- AlGaS2Se in a single α-In2Se3-type layer with bottom-up stacking S, Al, Se, Ga, S, polarization-flipped form, relaxed in-plane lattice, relative to polar (tetrahedral site at bottom): LDA (remark: not checked against measurements) energy relative to the polar form -405.58 meV per 5-atom cell
- clean Ru(0001) surface, band of the umbrella of CH3 bonded to three Ru (2 modes per cell) at the reacting site before the step AlMe2* → AlMe* + Me* (earlier: AlMe3 monomer dissociates at its bond to Me), cell area 1.0 nm²: PBEsol (remark: such values missed their lab check in r2SCAN+rVV10; one Me had left the Al atom beforehand, which the equation doesn't show; other bonds also changed, which the equation doesn't show) harmonic wavenumber (intensity-weighted mean) 1142 cm-1